First-principles data

Si3N4 on polar GaN surfaces, N atom (bonded to 4 Si at 1.85 to 2.07 Å; 3.2 Å from the defect's centre; 5.5 Å into the amorphous Si3N4 from the interface at the N face (000-1) of GaN) at an N vacancy (charge +3; 3.7 Å into the amorphous Si3N4 from the interface at the Ga face (0001) of GaN) in a stack by DFT-HSE06 (remark: one small model of the interface; includes a wider rearrangement of the stack; a bond of the stack has broken; a lower structure may be missing) → ground-state N partial charge from intrinsic atomic orbitals -1.01 e